{"compound": "Cl2Cs2I2Sn", "space_group": "I4/mmm", "system": "+1.6% biaxial strain in the (100) plane", "method": "r2SCAN", "strain energy per atom [meV atom⁻¹]": 2.145, "mean biaxial stress (tension positive) [GPa]": 0.478}